the reaction Ti(CH3)Cl3* + H* → TiCl3* + CH4* on Si-terminated C54-TiSi2(111) precovered with 17.6 H per nm², 1.36 nm² cell by r²SCAN+rVV10//rev-vdW-DF2 (remark: the same calculation in rev-vdW-DF2 missed its lab check on clean surfaces' barriers; the surface itself rearranges; the layer rearranges into a higher form than its reference, and a lower one may exist; it may split as it lands; the layer has a lower arrangement that the search missed; the barrier may be far too high, as the path may not begin at the reactant's lowest pose; the search may have missed a lower arrangement of the layer; may include a further rebuilding of the surface) -> ΔE‡ from the separately adsorbed reactants 1.41 eV
the reaction NH2* + O* → NH* + OH* on Al-terminated NiAl(100) by r²SCAN+rVV10//rev-vdW-DF2 (remark: the same calculation in rev-vdW-DF2 missed its lab check) -> ΔE‡ from the separately adsorbed reactants 1.40 eV
the reaction MoH2Cp2* + O* → MoH2(cyclo[CCHCHCHCH])(Cp)* + OH* on Mo(321) precovered with 10.8 O per nm², 1.67 nm² cell by RPBE//rev-vdW-DF2 (remark: an adsorbate's ring lies on the surface, and has nearly left its metal; an adsorbed state may be short-lived; it may split as it lands; the barrier may be far too high, as the path may not begin at the reactant's lowest pose) -> ΔE‡ from the separately adsorbed reactants 1.80 eV
reaction ZrCpCl3* + SiCl3* → ZrCpCl2* + SiCl4* on Si-terminated ZrSi2(021) (axes c < a < b) by optB88-vdW//rev-vdW-DF2 (remark: the same calculation in rev-vdW-DF2 missed its lab check; only an estimate, as no saddle converged; further bonds break past the saddle) -> ΔE‡ from the separately adsorbed reactants 0.73 eV
hfac* + NH$_3$* → Hhfac* + NH$_2$* on Ir(100), Hhfac: hexafluoroacetylacetone (enol), hfac: hexafluoroacetylacetonate by optB88-vdW//rev-vdW-DF2 (remark: the same calculation in rev-vdW-DF2 missed its lab check; a lower minimum lies just before the saddle) -> ΔE‡ from the separately adsorbed reactants 0.90 eV
oxygen-assisted abstraction CH$_3$OH* + O* → CH$_3$O* + OH* on Ru(0001) precovered with 5.9 O per nm², 1.02 nm² cell by optB88-vdW//rev-vdW-DF2 (remark: the same calculation in rev-vdW-DF2 missed its lab check on clean surfaces' barriers) -> ΔE‡ from the separately adsorbed reactants 0.38 eV, reverse activation barrier from the separately adsorbed products 0.05 eV, TS energy shift, covered minus clean surface, gas-referenced 0.29 eV
the reaction Rh(hfac)(CO)2* + O* → Rh(CF3C(O)CC(CF3)O)(CO)2* + OH* on Rh(100), hfac: hexafluoroacetylacetonate by optB88-vdW//rev-vdW-DF2 (remark: the same calculation in rev-vdW-DF2 missed its lab check; the barrier may be too low, as DFT didn't follow the whole path) -> ΔE‡ from the separately adsorbed reactants 1.23 eV
the reaction Si3H8* + F* → SiH3SiH2SiH2* + HF* on Si/Ti-terminated Ti5Si3(0001) by optB88-vdW//rev-vdW-DF2 (remark: the same calculation in rev-vdW-DF2 missed its lab check; the program warned about an electronic state; a much lower path may exist; only an estimate, as no saddle converged) -> ΔE‡ from the separately adsorbed reactants 2.48 eV
the reaction H2* + Cl* → HCl* + H* on Si-terminated PtSi(011) (axes b < a < c) precovered with 6.3 Cl per nm², 1.58 nm² cell by optB88-vdW//rev-vdW-DF2 (remark: the same calculation in rev-vdW-DF2 missed its lab check on clean surfaces' barriers; the layer rearranges into a higher form than its reference, and a lower one may exist) -> ΔE‡ from the separately adsorbed reactants 0.90 eV
reaction Zr(N(CH3)2)3(Cp)* + H* → Zr(N(CH3)2)2(Cp)* + HN(CH3)2* on Al-terminated D023-ZrAl3(110) by rev-vdW-DF2 (remark: this method missed its lab check; the saddle is only one stage's, and another may be higher; DFT didn't follow the whole path) -> ΔE‡ from the separately adsorbed reactants 1.10 eV
reaction of Ru(CH₃CH(CH₂)CH₃)Cl₃* with H* to form RuCl₃* and CH₃CH(CH₃)CH₃* on Al/Ru-terminated RuAl(110) by r²SCAN+rVV10//rev-vdW-DF2 (remark: the same calculation in rev-vdW-DF2 missed its lab check; the slab's lower magnetic state isn't used) -> ΔE‡ from the separately adsorbed reactants 1.11 eV
the reaction Si2H6* + I* → SiH3SiH2* + HI* on Si-terminated tetragonal MoSi2(112) precovered with 5.6 I per nm², 1.24 nm² cell by r²SCAN+rVV10//rev-vdW-DF2 (remark: the same calculation in rev-vdW-DF2 missed its lab check on clean surfaces' barriers; the surface itself rearranges; the layer rearranges into a higher form than its reference, and a lower one may exist; the search may have missed a lower arrangement of the layer) -> ΔE‡ from the separately adsorbed reactants 1.37 eV, reverse activation barrier from the separately adsorbed products 0.97 eV, TS energy shift, covered minus clean surface, gas-referenced 1.29 eV